Zn on Hf's site in free-standing monolayer 1T-HfS2 by DFT-HSE06 (remark: a lower bound, as the guest's own compounds aren't counted; not checked against measurements) -> Hf-rich formation energy for charge state q = 0, with zinc supplied from its hcp metal 5.60 eV, S-rich formation energy for charge state q = 0, with zinc supplied from its hcp metal 0.28 eV
single Ga-for-B substitution adjacent to adsorbed atomic hydrogen in a monolayer of hexagonal BN in vacuum by r2SCAN+rVV10 (remark: depends on the cell's size; not checked against measurements) -> formation energy when neutral (from solid Ga, H2 gas and α-B) 4.61 eV
substitutional defect Ca_W in an unsupported 2H-WSe2 sheet one monolayer thick by rev-vdW-DF2 (remark: a lower bound, as the guest's own compounds aren't counted; not checked against measurements) -> formation energy at q = 0 under tungsten-rich conditions with face-centered cubic calcium as the Ca source 1.55 eV, formation energy at q = 0 under selenium-rich conditions with face-centered cubic calcium as the Ca source 0.07 eV
vanadium on In's site in free-standing monolayer InSe by DFT-HSE06 (remark: a hybrid suits the metal reservoir poorly; a lower bound, as the guest's own compounds aren't counted; not checked against measurements) -> formation energy of the neutral defect under In-rich conditions, with μ_V referenced to bcc V 0.09 eV, formation energy of the neutral defect under Se-rich conditions, with μ_V referenced to bcc V -1.20 eV
Pt atom at an interstitial site inside a suspended 2H-MoTe2 monolayer by DFT-HSE06 (remark: a hybrid suits the metal reservoir poorly; not checked against measurements) -> formation enthalpy of the neutral defect with respect to fcc Pt 1.65 eV
adsorbed F atom on free-standing monolayer 2H-MoS2 under 2% biaxial compressive strain by r2SCAN+rVV10 (remark: not checked against measurements) -> E^f[D^0] with F2(g) as the reservoir -0.51 eV
F adatom at the S surface of suspended single-layer Janus 2H-WSSe by rev-vdW-DF2 (remark: not checked against measurements) -> E^f[D^0] with F2(g) as the reservoir -0.56 eV
freestanding 1T-ZrSe2 monolayer with one In adatom by DFT-HSE06 (remark: depends on the cell's size; not checked against measurements) -> uncharged defect formation energy with solid indium as the reservoir 0.21 eV